DFT results

hexagonal Li2ZnSi in P63/mmc, (0001) slab, d_slab = 16.3 Å by PET-MAD-S 1.6 (machine-learned potential) -> E_surf 0.42 J/m²
hexagonal Ca2Cu3Zn in P63/mmc, (10-10) slab, d_slab = 4.6 Å by WC (remark: doubtful: it includes the strain energy of another functional's geometry) -> E_surf 1.04 J/m²
hexagonal LaAg2Sn in P63/mmc, (11-20) slab, d_slab = 11.9 Å by optB88-vdW (remark: doubtful: it includes the strain energy of another functional's geometry) -> E_surf 0.92 J/m²
tetragonal BaMg2AuSi in I4mm, (100) slab, d_slab = 6.8 Å by PET-OMat-S (machine-learned potential) -> E_surf 0.76 J/m²
rhombohedral AgCu6 in R-3, (11-20) slab, d_slab = 6.8 Å by PET-MAD-S 1.6 (machine-learned potential) -> E_surf 1.65 J/m²
Ca3CrN3 in Cmcm, (001) surface, 10.0 Å film by PET-OMat-S (machine-learned potential) -> E_surf 0.57 J/m²
orthorhombic HgZnSeTe in Pmn21, (100) slab, d_slab = 6.4 Å by DFT-PBEsol -> E_surf 0.24 J/m²
Y5CuGa4 in P4/mmm, (110) surface, 7.4 Å film by DFT-HSE06 (remark: doubtful: it includes the strain energy of another functional's geometry) -> E_surf 1.10 J/m²
orthorhombic YWB4 in Pbam, (010) slab, d_slab = 5.8 Å by DFT-r2SCAN -> E_surf 2.67 J/m²
hexagonal WMoGe2 in P-6m2, (11-20) slab, d_slab = 9.5 Å by DFT-PBEsol -> E_surf 2.35 J/m²
tetragonal Fe3Co2Pd in P4/mmm, (110) slab, d_slab = 7.7 Å by DFT-PBEsol -> E_surf 2.50 J/m²
MgZr3Pt2PdAl2 in Amm2, (010) surface, 12.4 Å film by r2SCAN+SOC -> E_surf 2.15 J/m²
tetragonal NbSe4 in P4/mcc, (100) slab, d_slab = 5.9 Å by DFT-PBEsol -> E_surf 0.18 J/m²
hexagonal Mg3Y3CuGe2 in P-62m, (10-10) slab, d_slab = 12.4 Å by WC (remark: doubtful: it includes the strain energy of another functional's geometry) -> E_surf 1.42 J/m²
tetragonal Fe2Ge in I4/mmm, (110) slab, d_slab = 10.8 Å by MACE-MPA-0 (machine-learned potential) -> E_surf 1.17 J/m²
cubic Mn2IrSi in F-43m, (110) slab, d_slab = 8.1 Å by DFT-PBEsol (remark: doubtful) -> E_surf 2.47 J/m²
orthorhombic Ir2Si in Pnma, (100) slab, d_slab = 5.3 Å by DFT-r2SCAN -> E_surf 2.40 J/m²
tetragonal CeFe2P2 in I4/mmm, (100) slab, d_slab = 3.8 Å by DFT-r2SCAN -> E_surf 1.69 J/m²
orthorhombic SrBiAs in Cmcm, (001) slab, d_slab = 6.5 Å by HSE12 (remark: doubtful: it includes the strain energy of another functional's geometry) -> E_surf 0.57 J/m²
tetragonal LaTiGe in P4/nmm, (100) slab, d_slab = 4.1 Å by HSE12s (remark: doubtful: it includes the strain energy of another functional's geometry) -> E_surf 1.16 J/m²
RbNbS3 in Cmc21, (010) surface, 6.1 Å film by DFT-PBEsol -> E_surf 0.13 J/m²
Be6NiZn in R-3m, (11-20) surface, 3.7 Å film by r2SCAN+rVV10 -> E_surf 1.91 J/m²
tetragonal LaAu2ZnGa in I-4m2, (100) slab, d_slab = 4.3 Å by DFT-PBEsol -> E_surf 1.18 J/m²
rhombohedral PdNi3 in R-3m, (11-20) slab, d_slab = 3.9 Å by DFT (LDA) (remark: doubtful: it includes the strain energy of another functional's geometry) -> E_surf 2.87 J/m²
hexagonal YHfPt4Ga2 in P-6m2, (11-20) slab, d_slab = 6.4 Å by DFT-r2SCAN -> E_surf 1.63 J/m²
orthorhombic In3PAs2 in Imm2, (100) slab, d_slab = 4.3 Å by WC (remark: doubtful: it includes the strain energy of another functional's geometry) -> E_surf 0.50 J/m²
Co4Ni in Immm, (001) surface, 6.1 Å film by MEAM (force field) -> E_surf 1.92 J/m²
hexagonal Au2Sb in P63/mmc, (0001) slab, d_slab = 17.1 Å by PET-OMat-S (machine-learned potential) -> E_surf 0.94 J/m²
monoclinic IrBiSe in P21/c, (001) slab, d_slab = 9.5 Å by DFT-PBEsol -> E_surf 0.73 J/m²
orthorhombic NbW3Mo2 in Imma, (001) slab, d_slab = 9.0 Å by PET-OMat-S (machine-learned potential) -> E_surf 2.92 J/m²
monoclinic Cd4HgO5 in C2/m, (100) slab, d_slab = 14.4 Å by MACE-MPA-0 (machine-learned potential) -> E_surf 1.11 J/m²
monoclinic GaAl4P2Sb3 in Cm, (010) slab, d_slab = 8.3 Å by SevenNet-l3i5 (machine-learned potential) -> E_surf 0.56 J/m²